DFT results

- near-interface N_O in an a-SiO$_2$/a-InGaZnO$_4$ stack, d$_{int}$ = 1.1 Å (in a-InGaZnO$_4$, from interface #2): TASK (remark: one site in one model; a metastable level in HSE06; the glass itself may hold the carrier; the same calculation in HSE06 missed its lab check) (0/-1) charge transition level above the VBM of amorphous InGaZnO$_4$ 0.33 eV
- substitutional N on an O site with added H near the amorphous Al$_2$O$_3$/amorphous InGaZnO$_4$ interface, d$_{int}$ = 2.7 Å (in a-Al$_2$O$_3$, from interface #1): r²SCAN (remark: one site in one model; a metastable level in HSE06; the glass itself may hold the carrier; the passivant doesn't stay bonded at the defect; includes a wider rearrangement of the stack; the same calculation in HSE06 missed its lab check) (+3/+2) charge transition level above the VBM of amorphous InGaZnO$_4$ 1.16 eV, (+2/+1) charge transition level above the VBM of amorphous InGaZnO$_4$ 0.64 eV